DFT results

Task: estimate the PBEsol result for CsNiCl3-type CsCdBr$_{3}$ ([11-20], [1-100] shear strain component = +3.6%).
Answer: energy relative to the unstrained cell 1.171 meV/atom and shear stress 0.306 GPa

Q: What does HSE06 give for rhombohedral AgBiO$_{2}$ in R-3m?
A: The calculated smallest direct gap is 3.079 eV.

Task: estimate the PET-OMAD-S (machine-learned potential) result for InGaAsBi in Pmm2 (on the lattice of InGaAsSb).
Answer: shear modulus (Hill average) 18.36 GPa, Young's modulus (Hill average) 49.73 GPa, Poisson's ratio (Hill average) 0.354, longitudinal speed of sound in a polycrystal 3.446 km/s, transverse speed of sound in a polycrystal 1.636 km/s and elastic Debye temperature 179.7 K

Task: estimate the PBE+U result for Gd4Zn3Si5 in P-6m2.
Answer: formation energy -0.62 eV/atom